Calculated properties

Calculations on trigonal MnNiSb₂ (space group P3̄m1, trigonal) with AM05 (remark: not the ground state) yield a magnetic moment of 0.91 Bohr magnetons per atom.